Formula & Space group & System & Method & Remark & Result \\
\hline
surface reaction SiI$_{2}$(a) → SiI(a) + I(a) on the Si termination of TiSi(210) (unit cell axes b < c < a) & - & - & rev-vdW-DF2 & this method missed its lab check; a bond is so stretched that an adsorbate may be little more than its pieces & barrier height from the adsorbed reactant to the transition state 0.14 eV \\
gas-phase dissociation AlCl2(Me-amd) → AlCl(Me-amd) + Cl & - & Me-amd: N,N'-dimethylacetamidinato & PBE0-D3(BJ)//ωB97X-D3(BJ) & not checked against measurements & bond cleavage energy at 0 K 5.22 eV \\
low-density a-InGaZnO$_{4}$ (ρ = 4.75 g/cm³) & - & Ga atom (with a share of the trapped electrons; neighbours O at 1.89, 1.90 and 1.91 Å; nearest metal Zn at 2.49 Å; 3.44 Å from the defect) at interstitial H (charge -1; as a hydroxyl; nearest metals In at 2.5 Å, Zn at 2.6 Å, In at 2.8 Å, Zn at 2.8 Å and Zn at 2.8 Å) & HSE06 on r2SCAN geometries & such values missed their lab check; a learned potential made the glass; metals trap two of the electrons, and in HSE06 such forms are almost never as stable as charge +1; includes a lasting rearrangement of the glass & C_Q (e²qQ/h) of ⁷¹Ga 25.8 MHz; quadrupolar asymmetry parameter η$_{Q}$ 0.46 \\
3-atom Mo cluster on the Ru(0001) surface & - & minimum-energy configuration found, non-reacted with the surface & RPBE & the same calculation in r2SCAN+rVV10 missed its lab check & island binding energy per atom with respect to well-separated adatoms (> 0 if bound) 0.00 eV; detachment energy of one atom to an isolated adatom 0.19 eV; energy per metal atom referenced to the bulk phase of the metal 0.85 eV; E$_{b}$ = (E$_{slab}$ + n E$_{atom}$ − E$_{cluster}$/slab)/n 4.80 eV \\
pristine Mo(110) & - & reaction [C6H5N]H* + ZnEt2 → [C6H5N]ZnEt* + C2H6 (ZnEt2 = diethylzinc) at a full inhibitor layer of aniline (bound by aniline → C6H6N* + ½ H2; 2.6 per nm²), 1.54 nm² supercell & rev-vdW-DF2//r2SCAN+rVV10 & not checked against measurements; its electronic state is in doubt & activation energy from the adsorbed state 1.53 eV; ΔE$_{rxn}$ (separated reactants → adsorbed products) -1.05 eV; reaction energy from the separated reactants to the separated products -0.82 eV \\
bare Cu(111) surface & - & W atom (bonded to 6 C) of intact adsorbed W(CO)6, adsorbate coverage of 1.14 per nm² & RPBE ΔSCF on r2SCAN+rVV10 geometries & its lab check passed, but had no case like this; its calibration, in a metal, may not carry over; at best metastable, as a reacted form is lower; less sure for a transition metal in a compound & binding energy of the W 4f7/2 photoemission line (zero at the Fermi level, calibrated using one measured line) 31.92 eV \\
Bi4I & C2/m & r2SCAN structure, axes b < c < a & r2SCAN + Boltzmann transport with a constant mean free path & not checked against measurements; without dispersion, so weakly bound layers or chains may lie too far apart & transverse orbital magnetoresistance Δρ/ρ at Bλ = 100 T nm (averaged over three axes) 4.8 %; transverse orbital magnetoresistance Δρ/ρ at Bλ = 1000 T nm (averaged over three axes) 100 %; orbital contribution to the longitudinal magnetoresistance at Bλ = 100 T nm, averaged over x, y and z 3.2 %; orbital contribution to the longitudinal magnetoresistance at Bλ = 1000 T nm, averaged over x, y and z 57 % \\
CH3C(CH)CH adsorbed on Al/Sc-terminated Al3Sc(111) & - & - & rev-vdW-DF2 & this method missed its lab check & formation energy relative to CH$_{4}$(g) and H$_{2}$(g) 3.08 eV \\
single ruthenium solute atom on a substitutional site 3.1 Å below the (100) surface of tungsten & - & - & rev-vdW-DF2 & this method missed its lab check on pure metals & substitution energy E$_{sub}$ (Ru on the W site, elemental solid reference states) 0.77 eV; ΔE$_{seg}$ (this site minus the equivalent site at 4.6 Å depth) 0.21 eV \\
InNi$_{2}$Y$_{2}$ & Cmmm & at the r2SCAN equilibrium geometry, lattice constants ordered c < a < b & LAK & - & average Fermi velocity 5.61 ×10⁵ m/s \\
amorphous mixed oxide of indium, gallium and zinc in the atomic proportions 4:2:3 & - & H atom (neighbours In at 2.01 Å (which has 5 O), In at 2.18 Å (5 O); nearest O at 1.86 and 2.15 Å) with the most spin in its sphere at interstitial H (charge 0; as H on metal; nearest metals In at 2.0 Å, In at 2.2 Å, Ga at 2.3 Å, In at 2.5 Å and In at 3.3 Å) & LAK on r2SCAN geometries & a learned potential made the glass; this form is never the stable one in HSE06 & spin-up minus spin-down s-electron count in the atomic PAW sphere 0.244 electrons \\
the gas-phase dissociative electron attachment e⁻ + AlH2(NCO) → AlH2⁻ + NCO & - & - & PBE0-D3(BJ)//ωB97X-D3(BJ) & not checked against measurements & thermodynamic threshold (T = 0 K) 4.20 eV \\
perovskite SrHfO3 & - & (001) film at 0% biaxial strain, space group Pnma, pseudocubic axes a ≤ b & DFT-LDA & not checked against measurements & unit cell parameter a 4.037 angstrom; b 4.037 angstrom; lattice parameter c 4.039 angstrom; V$_{cell}$/Z 65.82 Å^3; average cation–anion–cation bond angle between linked octahedra 155.6 degrees; largest deviation of α, β or γ from 90° 0.5 degrees \\
fluorinated bixbyite Y2O3(111), with 3.1 bridging F per nm² & - & etch step *YF2 + *O + HF(g) + H2O(g) → *YF2-F + *O-H + H2O(g) (HF splitting its H-F bond over YF2 and O, with H2O as the proton's relay), 1.94 nm² surface cell & r2SCAN+rVV10 & not checked against measurements & joint adsorption energy of both molecules prior to reaction, with negative values for bound states -2.04 eV; reaction energy from the separated reactants to the separated products -1.67 eV; reaction energy from the separated reactants to the separated products, at the best site found -1.78 eV; ΔE$_{rxn}$ (separated reactants → adsorbed products, before desorption) -2.82 eV; desorption energy of the volatile product 1.15 eV \\
a Si vacancy near the interface of pseudomorphic Si0.75Ge0.25 on Si(001) & - & 0.7 Å into the Si from interface 1, at a site bonded to 4 Si & r2SCAN meta-GGA & one site in one model; a nearby site is lower; a lower state of another sort isn't counted; the same calculation in HSE06 missed its lab check & effective correlation energy U_eff at charge state +1 0.11 eV; effective correlation energy U_eff at charge state 0 0.43 eV; effective correlation energy U_eff at charge state -1 0.05 eV \\
the reaction H2* + Cl* → HCl* + H* on Rh(111) precovered with 6.0 I per nm² & - & 1.01 nm² cell & r2SCAN+rVV10//rev-vdW-DF2 & not checked against measurements; the slab's lower magnetic state isn't used & ΔE$_{rxn}$ (species adsorbed separately) 0.44 eV \\
Si-H/NH-terminated β-Si$_{3}$N$_{4}$(0001) (6.0 and 6.0 nm⁻², respectively) & - & butanethiol adsorbed, 1.50 nm² supercell & transition-state theory on r2SCAN+rVV10 & not checked against measurements & E$_{a}$(molecular desorption, 250 °C) in the Arrhenius rate law 0.44 eV; log₁₀ of the Arrhenius prefactor for desorption of the intact molecule, in s⁻¹, at 250 °C 16.7; log10(k$_{des}$/s⁻¹) for molecular desorption at 150 °C 11.3; log10(k$_{des}$/s⁻¹) for molecular desorption at 250 °C 12.4; log10(k$_{des}$/s⁻¹) for molecular desorption at 350 °C 13.0 \\
first transition state in the aqueous cleavage of the P-O bond of PH(O)(OCH2CH3)-OCH2CH3 by OH⁻ & - & 3 further explicit waters, etchant at 1 mol/L, associative path; at this point: P-O forms & B3LYP-D4/C-PCM & - & phosphorus–oxygen separation along the bond to the leaving group 1.599 angstrom; imaginary frequency magnitude 177 cm⁻¹; P···O distance for the bond being formed 2.181 angstrom; ∠(incoming group···central atom–leaving group) 87 degrees \\
Hf(CH$_{3}$)$_{2}$ bound to the Si-terminated (210) face of HfSi (unit cell with b < c < a) & - & - & optB88-vdW//rev-vdW-DF2 & the same calculation in rev-vdW-DF2 missed its lab check & formation energy w.r.t. Hf(s) + CH$_{4}$(g) + H$_{2}$(g) 0.40 eV \\
bcc Mo(211) under a thin melt-quenched TaN layer & - & layer of 44 atoms per nm², mean of 2 samples, 146 Å² surface cell & r2SCAN + Boltzmann transport & this method missed its lab check; a learned potential made the layer & 1 − p, with p the Fuchs specularity parameter (0 for specular reflection) 0.763; current-direction-averaged slope of film resistivity versus inverse thickness per surface, thick-film limit 8.75 μΩ cm nm; one surface's contribution to (ρ − ρ$_{0}$)d in a thick film with current along [1$\bar{1}$$\bar{1}$] 7.91 μΩ cm nm; one surface's contribution to (ρ − ρ$_{0}$)d in a thick film with current along [01$\bar{1}$] 9.59 μΩ cm nm \\
clean ($\bar{1}$11)-oriented monoclinic HfO$_{2}$ surface & - & F atom (bonded to Hf of the surface) of reacted ClF3 (split into ClF (on O) and 2 × F (on Hf)), adsorbate coverage of 0.76 per nm² & HSE06 ΔSCF on r2SCAN+rVV10 geometries & its lab check passed, but had no case like this; other products may be lower & BE(F 1s) relative to E$_{vac}$ of the surface prior to adsorption (single-line experimental calibration) 689.71 eV \\
Σ5 (210)[001] symmetric tilt coincidence-site-lattice boundary in CsCl-type NiAl with Si occupying the Al site & - & segregation site: most open Al, boundary area per solute atom = 0.73 nm² & r2SCAN meta-GGA & not checked against measurements & solute segregation energy, referenced to a substitutional site in bulk NiAl (negative values favour segregation) -0.26 eV \\
CuAu-I ordered In$_{0.5}$Ga$_{0.5}$As & - & gallium–arsenic divacancy, In and Ga in alternate (001) planes (the real alloy is mostly random), charge 0, atom: Ga with 3 As at 2.41 Å, 3.1 Å from the defect & HSE06 ΔSCF on r2SCAN geometries & such values missed their lab check, which had only other elements; one k-point can split like atoms by about 0.3 eV & binding-energy shift of the Ga 2p photoemission peak from its position in the defect-free material 0.55 eV \\
boron arsenide & F$\bar{4}$3m & interstitial-type Frank partial dislocation, Burgers vector b = 1/3⟨111⟩, dislocation line ∥ ⟨110⟩, stacking fault plane (111), most stable core found, periodic dipole array, core–core distance 17 Å & dielectric-dependent r2SCAN hybrid on r2SCAN geometries & the same calculation in HSE06 missed its lab check; the cell has little or no gap, so it may not be converged & highest occupied level relative to the bulk VBM, over both cores (bulk band gap 1.9 eV) 0.78 eV; E$_{LUMO}$ − E$_{VBM}$(bulk), lowest over both cores (bulk E$_{g}$ = 1.9 eV) 1.24 eV \\
vapor-phase abstraction reaction of SiF$_{4}$ with hydrogen atoms producing SiF$_{3}$ and HF & - & - & transition-state theory with Eckart tunneling on r2SCAN-D4//ωB97X-D3(BJ) & - & log10 k$_{HPL}$ at 100 °C (k in cm³/molecule/s) -31.8; log10 k$_{HPL}$ at 200 °C (k in cm³/molecule/s) -27.1; log10 k$_{HPL}$ at 300 °C (k in cm³/molecule/s) -24.0; log10 k$_{HPL}$ at 400 °C (k in cm³/molecule/s) -21.8 \\
gaseous SeH(OEt) & - & name: ethoxohydridoselenium & ωB97M-V//ωB97X-D3(BJ) & not checked against measurements & ionisation energy (vertical) 9.10 eV; electron affinity E(optimized neutral) − E(optimized anion) 0.57 eV \\
the second transition state in the aqueous cleavage of the Ga-N bond of Ga(OH)2(H2O)-NHGa(OH)2(H2O) (a cluster model of GaN) by HCl & - & 3 further explicit waters, etchant at 1 mol/L, its parts already together, a path on which the metal first binds the new group; at this point: Ga-N breaks & ωB97M-V/SMD//B3LYP-D4 & - & Wiberg bond order (WBO) of the gallium–nitrogen bond to the leaving group 0.12; charge of the central Ga in Knizia's intrinsic atomic orbital scheme 1.19 e; net atomic charge of the leaving N from IAO population analysis -0.98 e \\
F⁻-assisted hydrolysis of the Si–N bond in the silicon nitride cluster model Si(NHSiH$_{3}$)$_{2}$F-NHSiH$_{3}$ in aqueous solution & - & associative attack at 1 molar etchant, with 3 more water molecules included explicitly & LC-ωPBE-D3(BJ)/SMD//B3LYP-D4 & this method missed its lab check & ΔG$_{RC}$ relative to isolated reactants (T = 25 °C) 28.6 kJ/mol; G$_{rel}$ of the Si–O bond-forming, H-transfer transition state TS1 (25 °C, zero at separated reactants) 69.8 kJ/mol; Gibbs free energy of the first intermediate (adduct) relative to the separated reactants at 25 °C 42.0 kJ/mol; relative Gibbs energy of TS2 (2 H transfers, 25 °C, separated reactants = 0) 54.7 kJ/mol; relative Gibbs energy of the adduct INT2 (25 °C, separated reactants as zero) 22.8 kJ/mol; free energy of the product complex with respect to the isolated reactants at 25 °C -5.2 kJ/mol \\
wurtzite GaN with B on 8.33% of the cation sites & - & stress-free, one quasi-random Ga44B4N48 cell & r2SCAN meta-GGA & not checked against measurements & longitudinal sound velocity v$_{33}$^D 8.27 km/s \\
amorphous SiO2 with 4.1 OH per nm² & - & etch step (*O)3SiF + CH2F2(g) → (*O)2SiF2 + *OCH2F (CH2F2 breaking the Si-O back bond), at the Si that starts bonded to F at 1.58, O at 1.60, O at 1.61 and O at 1.63 Å, whose 1.63 Å bond breaks, 1.45 nm² cell & transition-state theory on HSE06-D3(BJ)//r2SCAN+rVV10 with a CCSD(T) cluster correction & r2SCAN+rVV10 missed its lab check on barriers; a lower path may exist; one patch of a glass that a learned potential made; one site of one small amorphous model; the reference surface relaxed to a lower form; the surface is metastable, as it has a lower form & log10(r/s⁻¹) for barrier crossing per vacant site from the gas at 1 Torr and 25 °C -39.9; log10(r/s⁻¹) for barrier crossing per vacant site from the gas at 1 Torr and 250 °C -21.9; log10(r/s⁻¹) for barrier crossing per vacant site from the gas at 1 Torr and 600 °C -12.1; common logarithm of the rate coefficient in s⁻¹ for crossing the barrier from the adsorbed state at 25 °C -35.0; common logarithm of the rate coefficient in s⁻¹ for crossing the barrier from the adsorbed state at 250 °C -14.8; common logarithm of the rate coefficient in s⁻¹ for crossing the barrier from the adsorbed state at 600 °C -4.0 \\
amorphous mixed oxide of indium, gallium and zinc in the atomic proportions 4:1:1 & - & O atom (bonded to 3 In and 1 Ga; 3.53 Å from the defect) at interstitial H (charge -1; as a hydroxyl; nearest metals Zn at 2.5 Å, In at 2.8 Å, In at 2.8 Å, Ga at 3.0 Å and Ga at 3.1 Å) & r2SCAN meta-GGA & such values missed their lab check; a learned potential made the glass; it may ionize in a larger cell; metals trap two of the electrons, and in HSE06 such forms are almost never as stable as charge +1 & ¹⁷O quadrupolar coupling constant C_Q -2.22 MHz; quadrupolar asymmetry parameter η$_{Q}$ 0.53 \\
wurtzite Al$_{0.67}$Sc$_{0.33}$N with Be on 12.5% of the cation sites and compensating vacancies on 4.17% of the N sites & - & zero stress, single Al$_{26}$Sc$_{16}$Be$_{6}$N$_{46}$ SQS, monodomain state & DFT-LDA & not checked against measurements & elastic constant C$_{11}$ 269 GPa; elastic constant C$_{12}$ 147 GPa; elastic constant C$_{13}$ 126 GPa; elastic constant C$_{33}$ 161 GPa; elastic constant C$_{44}$ 97 GPa \\